DFT results

compound	space group	case	method	remark	result
InSbTe3	Pnma	sheet, 3-layer	BEEF-vdW	-	CBM effective mass 0.36 m₀
In3Ga2Al3N8	Cmm2	neutral H interstitial, 32-atom cell, from the pure elements	mBEEF	doubtful: it includes the strain energy of another functional's geometry	ΔE_f 1.91 eV
intermetallic Fe7Pt	Im-3m	N(i)× defect, 32-atom simulation cell	r2SCAN	-	largest host-atom relaxation distance 0.331 Å
titanium vanadium carbide (Ti2V2C3)	C2/m	(010) slab, 4.5 Å slab	PBEsol	-	work function φ 3.59 eV